Formula  Symmetry  Theory  Remark  Formation energy referenced to the P-4m2 phases of W3Mo3Pt2 and W3Nb3Pt2 [meV/atom]
W6Nb3Mo3Pt4  Fmm2, no. 42  PBEsol  doubtful  1.319